{"compound": "Si4GeSn3", "space_group": "P2, monoclinic", "system": "+1.2% uniaxial strain parallel to [001]", "method": "r²SCAN", "volume [Å³ per atom]": 26}
{"compound": "MgRhPdGa", "space_group": "F-43m, cubic", "method": "DFT-LDA", "density of states within about 0.2 eV of the Fermi level [states/eV per atom]": 0.430, "mean Fermi velocity [10⁵ m/s]": 5.179}
{"compound": "FeMo5Ge2", "space_group": "P-4m2, tetragonal", "method": "GGA-PBEsol", "net magnetic moment [μB per atom]": 0.2}
{"compound": "ZnSiN2", "space_group": "R3m, rhombohedral", "method": "rev-vdW-DF2", "mean electron effective mass [electron masses]": 0.22}